PET-OMat-S (machine-learned potential) run on GaCrV2O6 in No. 146 finished: volume = 10.5 Å³ per atom
SevenNet-l3i5 (machine-learned potential) run on SmSeF in No. 129 (remark: without LO-TO splitting) finished: highest zone-center phonon = 282 cm⁻¹